DFT results

Formula	Space group	Theory	Result
Li₁₀Tl₂S₇	#160	r2SCAN+rVV10	density 3.41 g/cm³; energy above competing phases 21 meV/atom; cohesive energy 3.48 eV/atom
SmBi3	P63/mmc	r2SCAN+rVV10	density 10.69 g/cm³; energy above competing phases 134 meV/atom; states at Fermi level 0.51 per eV per atom